An ultrathin sheet of As1 Bi2 Sb3 Se4 Te5 was studied in PBE (remark: doubtful: it includes the strain energy of another functional's geometry), where its energy of mixing from Bi3Sb3Se4Te5 and As3Sb3Se4Te5 as such sheets equals 8.349 meV/atom.